First-principles data

Experiment gives unstrained Fe0.25Ni0.75 (Pm-3m) a saturation moment per atom of 1.22 μB (single crystal, 300 K, atomically ordered, volume magnetization). Within PW91, Ni3Fe in R-3m (-1.5% biaxial strain in the (0001) plane) is found to have a magnetic moment per atom of 1.09 μB/atom.